Formula  Space group  Theory  Remark  Energy of mixing ΔE_mix (reference states: Pd₂Ge and Pd₂Si, both in space group P6̄2m) [meV atom⁻¹]
Pd₆Si₂Ge  P6̄, #174  PW91  doubtful: it includes the strain energy of another functional's geometry  -13.29